Calculated properties

(0001)-oriented beta-Si3N4 with 6.0 OH plus 6.0 NH per nm² of surface, recoil ejection of H from the surface, 5.403 eV H recoil perpendicular to and away from the surface, site 0.69 Å below the outermost atom, 1 H–N surface bond, cell area 1.50 nm², 0 K, one run
functional: r²SCAN molecular dynamics
potential energy gained by the system at time 38.53 fs: 4.83 eV

Si(100)-(2×1), with one Cl on each dimer atom, after 3.4 exchanges per nm² of Cl for F, one impact of a neutral 25 eV Ar atom, incident along the normal, aimed at a point 0.1 Å from the highest Si atom, on a line that passes 0.58 Å from F 1.5 Å above the top and 0.10 Å from Si at the top, slab at 0 K, depths below the host's highest atom, negative above it
functional: r²SCAN molecular dynamics
remark: one trajectory, not a mean
potential energy gained by the system at time 1.2 fs: -0.02 eV
potential energy gained by the system at time 7.1 fs: 0.12 eV
potential energy gained by the system at time 13.1 fs: 1.74 eV
potential energy gained by the system at time 19.7 fs: 8.21 eV
potential energy gained by the system at time 21.3 fs: 8.72 eV
potential energy gained by the system at time 30.3 fs: 2.61 eV

Ru(0001), with a quarter layer of O in hcp hollows (2×2), recoil ejection of Ru from the surface, Ru given 8.108 eV along the outward surface normal, 9 Ru-Ru bonds to the rest of the surface, Δz = 1.23 Å below the highest atom, 1.01 nm² cell, 0 K, single run
functional: r²SCAN molecular dynamics
potential energy gained by the system at time 14.69 fs: 1.10 eV
potential energy gained by the system at time 27.32 fs: 1.96 eV
potential energy gained by the system at time 43.9 fs: 3.22 eV
potential energy gained by the system at time 61.88 fs: 4.57 eV
potential energy gained by the system at time 82.88 fs: 5.81 eV
potential energy gained by the system at time 109.87 fs: 6.60 eV

bare TiN(100), one impact of a neutral 50 eV Ar atom, incident along the normal, aimed at a point 0.1 Å from the highest Ti atom, on a line that passes 0.10 Å from Ti 0.2 Å below the top and 0.10 Å from N 2.2 Å below the top, slab at 0 K, depths below the host's highest atom, negative above it
functional: r²SCAN molecular dynamics
remark: one trajectory, not a mean
potential energy gained by the system at time 147 fs: 28.04 eV
potential energy gained by the system at time 353 fs: 20.52 eV

amorphous Al2O3 with no surface termination, one impact of a neutral 15 eV Ar atom, normal incidence, aimed 0.1 Å from the highest atom (O), path passing 0.10 Å from O at the top and 1.49 Å from Al 0.5 Å below the top, slab at 0 K, depth below the host's highest atom (negative above)
functional: r²SCAN molecular dynamics
remark: the total energy wasn't well conserved; one trajectory, not a mean; a learned potential made the glass
potential energy gained by the system at time 1.3 fs: -0.01 eV
potential energy gained by the system at time 8.9 fs: 0.16 eV
potential energy gained by the system at time 16.7 fs: 1.80 eV
potential energy gained by the system at time 23.8 fs: 5.46 eV
potential energy gained by the system at time 27.8 fs: 5.62 eV
potential energy gained by the system at time 56.1 fs: 7.82 eV

bare Ge(100)-p(2×2) surface with asymmetric dimers, one impact of a neutral 25 eV Ar atom, normal incidence aimed 0.78 Å from one Ge and 1.28 Å from another, these lying 3.0 Å and 4.4 Å below the top respectively, slab at 0 K, host's highest atom as depth zero with negative values above it
functional: r²SCAN molecular dynamics
remark: one trajectory, not a mean
potential energy gained by the system at time 540.5 fs: 8.51 eV

fluorinated wurtzite ZnO(0001), with 5.6 bridging F per nm², recoil ejection of F from the surface, single recoil event of 5.553 eV, F knocked outward at 0° to the surface normal, starting 0.01 Å below the highest atom, 3 F-Zn bonds to the substrate, 1.08 nm² supercell at 0 K
functional: r²SCAN molecular dynamics
remark: the fragment may still share charge with the slab where its flight was stopped
potential energy gained by the system at time 7.32 fs: 0.69 eV
potential energy gained by the system at time 15.45 fs: 1.88 eV
potential energy gained by the system at time 23.26 fs: 2.76 eV
potential energy gained by the system at time 34.26 fs: 3.53 eV
potential energy gained by the system at time 46.98 fs: 3.87 eV

bare tetragonal SrTiO3(001), TiO2-ended, recoil ejection of Sr from the surface, kick along the outward normal to the Sr atom, which has 12 Sr-O bonds to the surface and lies 1.85 Å below the highest atom, 1.21 nm² cell at 0 K, one trajectory after a recoil of 21.69 eV
functional: r²SCAN molecular dynamics
potential energy gained by the system at time 61.48 fs: 5.68 eV
potential energy gained by the system at time 69.83 fs: 5.71 eV
potential energy gained by the system at time 80.58 fs: 7.13 eV
potential energy gained by the system at time 90.57 fs: 8.65 eV
potential energy gained by the system at time 104.59 fs: 11.49 eV
potential energy gained by the system at time 121.5 fs: 14.61 eV